| formula | space group | system | theory | photoluminescence (PL) emission energy of divalent manganese from r2SCAN with a Hubbard U correction [eV] |
|---|---|---|---|---|
| CdB₂O₄ | P6₃, #173 | - | r2SCAN+U, scaled to measurement | 2.24 |
| ZrCaCsF₇ | Cmcm, #63 | - | r2SCAN+U, scaled to measurement | 2.29 |
| CdClF | P4/nmm | ion: Mn2+ | r2SCAN+U, scaled to measurement | 1.90 |
| CaMg2F6 | P-31m | ion: Mn2+ | r2SCAN+U, scaled to measurement | 2.02 |
| MgWO4·H2O | C2/c | - | r2SCAN+U, scaled to measurement | 1.66 |
| defect chalcopyrite Al₂CdS₄ | I4̄, #82 | - | r2SCAN+U, scaled to measurement | 2.15 |
| K2NiF4-type Cs2CdCl4 | I4/mmm | - | r2SCAN+U, scaled to measurement | 2.06 |
| ZnSr₂Ge₂O₇ melilite | - | - | r2SCAN+U, scaled to measurement | 2.42 |